First-principles data

* 3C-SiC in F-43m, In replacing Si, charge -1, defect conc. 1E20 cm-3, w/o free-carrier scattering: PBEsol (partly with r2SCAN force constants) + T-matrix and Boltzmann transport (remark: the same calculation in r2SCAN missed its lab check on dopants that give free carriers; the defect's scattering is probably a little low; may not be converged in the phonon mesh; from a small supercell, whose images affect the defect strongly) k_L (T = 300 K, boundary scattering length 20 nm) 30.3 W/m-K, k_L (T = 300 K, boundary scattering length 100 nm) 67.1 W/m-K, k_L (T = 300 K, boundary scattering length 1000 nm) 106 W/m-K